r2SCAN gives OsBa₂O₅ (space group Pnma) (no spin) a formation energy from the elements of -2.23 eV/atom.
r2SCAN predicts that AlB2-type WB₂ (no spin) has a formation energy from the elements of -0.05 eV/atom.
HSE06 gives Te₂O₅ (space group P2₁) a formation energy from the elements of -0.87 eV/atom.
r2SCAN+U predicts that V₂Ti₃Ga₂O₁₂ (space group C2/m) has a formation energy from the elements of -2.75 eV/atom.